## HfNbO8VZr in I-4, tetragonal
PBEsol results
remark: doubtful: the cell and its end members may not have kept one structure
energy of mixing ΔE_mix (reference states: VHf2NbO8 and VZr2NbO8, both in space group I-4): 0.003 meV/atom